First-principles data

With SevenNet-0 (machine-learned potential), we obtain for Lu at the Zr position (Lu_Zr) in L12 ZrAl3 (Pm-3m, cubic) (1 in every 8 substituted) a substitutional energy of 0.49 eV.
Calculations on Ir at the Co position (Ir_Co) (site 3 of 3) in CoPd (P3m1, trigonal) (x_Ir = 8.33%) with DFT (PBEsol) yield a D(E) averaged from about 0.4 eV below to about 0.4 eV above EF of 1.080 states/eV per atom, a spin polarization near the Fermi level of -51.06 %, a cell spin magnetic moment of 24.73 Bohr magnetons and a largest atomic spin magnetic moment of 1.997 Bohr magnetons.
Calculations on Au at the W position (Au_W) in WAlO4 (Cmmm, orthorhombic) (1 in every 4 substituted) with DFT (r2SCAN) yield a D(E) averaged from about 0.4 eV below to about 0.4 eV above EF of 0.190 states/eV per atom.
With DFT (PBEsol), we obtain for the Y6AlSb2(10-10) surface (P-62m, hexagonal) (7.1 Å thin film) a surface energy of 1.04 J/m^2.
Calculations on the (010) surface of Sc6Ge2PTe3 (C2/m) (11.8 Å film) with DFT (PBEsol) yield a D(E) averaged from about 0.2 eV below to about 0.2 eV above EF of 0.451 states/eV per atom.
Calculations on Bi at the Ti position (Bi_Ti) (next to 6 N) in Ti5Al2CN2 (R-3m, rhombohedral) (1 in every 20 substituted) with DFT (PBEsol) yield a substitutional energy of 9.70 eV.
When TiSi (Pnma) is measured, the formation enthalpy is -39.2 kcal/mol (298 K). With vdW-DF2, we obtain for TiSi (Cmcm, orthorhombic) a ΔEf of -0.47 eV/atom.
With DFT (LDA), we obtain for a neutral Ni vacancy (V_Ni) in LaNi2Al3 (P6/mmm, hexagonal) (54 atoms per supercell) a D(E) averaged from about 0.4 eV below to about 0.4 eV above EF of 0.627 states/eV per atom.
With r²SCAN+D3(BJ)-ATM, we obtain for the Ta2Ru5As(100) surface (Pbam, orthorhombic) (10.8 Å thin film) an electron work function of 4.21 eV.
Calculations on the Ti2Zn5Si(100) surface (Pbam, orthorhombic) (13.7 Å thin film) with rev-vdW-DF2 yield a theoretical band gap Eg of 0.00 eV.
With hybrid DFT (HSE06), we obtain for SrGa2Si2 (P-3m1) a D(E) averaged from about 0.2 eV below to about 0.2 eV above EF of 0.100 states/eV per atom.
With hybrid DFT (HSE06), we obtain for Mg substituting for Ag in KAgSiF6 (P312) (1 in 6) a theoretical max. energy gap near EF of 2.793 eV, a theoretical occupied-unoccupied gap of 1.506 eV and a cell spin magnetic moment of 1 Bohr magnetons.
Calculations on YPd2Si2 (I4/mmm, tetragonal) with DFT (r2SCAN) yield a ΔEf of -0.99 eV/atom.
With PET-MAD-S 1.6 (machine-learned potential), we obtain for Ge at the Ga position (Ge_Ga) (5-fold site) in ScPdGa4 (P21/m, monoclinic) (1 in every 16 substituted) a substitutional energy of 0.44 eV.
With WC, we obtain for Sr at the Ba position (Sr_Ba) in Ba2Mg6In (C2/m, monoclinic) (1 in every 8 substituted) a D(E) averaged from about 0.4 eV below to about 0.4 eV above EF of 0.614 states/eV per atom.
Calculations on the CuSO4(101) surface (P-42c, tetragonal) (3.9 Å thin film) with HSEsol yield a largest atomic spin magnetic moment of 0.722 Bohr magnetons.
With r²SCAN+D3(BJ), we obtain for a 2D sheet of ScSCl (Pmmn, orthorhombic) (2-layer slab) an electron affinity χ of 4.63 eV.
Calculations on BaSr2Ga2Al3 (P63/mmc, hexagonal) with DFT (r2SCAN) yield a D(E) averaged from about 0.4 eV below to about 0.4 eV above EF of 0.377 states/eV per atom.
Calculations on Cs2K4IBr5 (Cmmm, orthorhombic) with PET-OMat-S (machine-learned potential) yield a polycrystalline shear modulus in the Voigt-Reuss-Hill approximation of 5.66 GPa, a Young's modulus (Voigt–Reuss–Hill average) of 14.50 GPa, a max. Γ phonon freq. (computed cell) of 118.1 cm-1, a formation energy referenced to the I4/mmm phases of CsK2Br3 and CsK2I3 of 16.24 meV/atom, a Voigt-Reuss-Hill Poisson ratio ν_VRH of 0.281 and a speed of sound (longitudinal, polycrystalline) of 2.522 km s⁻¹.
With TASK, we obtain for Cs2PbBr4 (C2/m, monoclinic) an orientationally averaged effective hole mass (harmonic average) of 2.323 m0.
Calculations on Sr3ScCrO6 (R-3c, rhombohedral) with rSCAN (remark: not the ground state; doubtful: it includes the strain energy of another functional's geometry) yield a ΔEf of -3.18 eV/atom.
With hybrid DFT (HSE06), we obtain for a slab cut parallel to the (100) plane of Ta4Rh5 (film thickness ~8 Å, {110}-oriented with respect to the parent cubic axes, Cu in place of the outermost Rh) a theoretical band gap Eg of 0.00 eV.
Calculations on the PdAu6In2(100) surface (C2/m, monoclinic) (8.9 Å thin film) with hybrid DFT (HSE06) yield an electron work function of 4.46 eV.
With DFT (r2SCAN), we obtain for a neutral Ta-on-Mn antisite defect (Ta_Mn) in Ta3Mn (Pm-3n, cubic) (Mn-rich limit, 32-atom supercell) a defect formation energy of 0.13 eV.